Computed values

We ran DFT (PBEsol) on rhombohedral LaLiSTe [R-3m] and found that its volume is 26.7 Å³ per atom.
We ran HSE06 hybrid DFT on tetragonal Zn4SnS5 [I4/mmm] and found that its volume is 18.0 Å³ per atom.